DFT results

[r2SCAN] nitrogen-on-oxygen substitutional defect in InGaZnO4 (amorphous), -1 charge state, nitride N coordinated by one Ga (1.90 Å) and three In (2.10, 2.19, 2.20 Å) (remark: a learned potential made the glass): highest harmonic vibrational frequency of the defect atoms (host fixed) = 724 cm-1, Bader effective charge of that N = -1.56 e
[r2SCAN+rVV10] wurtzite-type AlN with yttrium substituted on 8.33% of the cation sites, (0001) film, εxx = εyy = +3%, single SQS cell (Al44Y4N48) (remark: this method missed its lab check): kt^2 = 17.6 %